{"compound": "CdMgLi2Sb2", "space_group": "P-4m2, tetragonal", "method": "DFT-PBEsol", "harmonic average of the effective mass of holes over crystal directions [m₀]": 0.164, "Voigt–Reuss–Hill shear modulus [GPa]": 25.24, "polycrystalline Young's modulus (Hill) [GPa]": 62.78, "elastic constant C11 [GPa]": 78.03, "elastic constant C12 [GPa]": 17.67}
{"compound": "SbAs3Se6", "space_group": "P21/m, monoclinic", "system": "uniaxial strain ∥ [100]: -1.6%", "method": "rev-vdW-DF2", "harmonic average of the effective mass of holes over crystal directions [m₀]": 0.476, "strain energy per atom [meV/atom]": 0.733, "σ_uniaxial (tensile > 0) [GPa]": -0.559}
{"compound": "ZrGeO4", "space_group": "I41/a", "system": "-1% biaxial strain in the (001) plane", "method": "DFT-r2SCAN", "remark": "doubtful", "harmonic average of the effective mass of holes over crystal directions [m₀]": 1.502}
{"compound": "SnNa2Br4", "space_group": "Cmmm, orthorhombic", "method": "WC", "remark": "doubtful", "harmonic average of the effective mass of holes over crystal directions [m₀]": 1.361}
{"compound": "SnC2N4", "space_group": "Pn-3m, cubic", "method": "r²SCAN+rVV10", "remark": "doubtful", "harmonic average of the effective mass of holes over crystal directions [m₀]": 1.909}
{"compound": "Mg5CaAs4", "space_group": "P-3m1, trigonal", "method": "mBJ", "harmonic average of the effective mass of holes over crystal directions [m₀]": 0.312}
{"compound": "lanthanum lutetium oxide", "space_group": "Pnma, orthorhombic", "system": "-2.4% (100) biaxial strain", "method": "DFT-PBEsol", "harmonic average of the effective mass of holes over crystal directions [m₀]": 1.093, "strain energy per atom [meV/atom]": 14.09, "average in-plane normal stress (+ tensile, − compressive) [GPa]": -6.502}
{"compound": "Mo3WS6Se2", "space_group": "Imm2, orthorhombic", "system": "shear strain of +3.6% between the [001] and [100] directions", "method": "rev-vdW-DF2", "harmonic average of the effective mass of holes over crystal directions [m₀]": 0.814, "strain energy per atom [meV/atom]": 6.141, "tangential stress [GPa]": 2.942}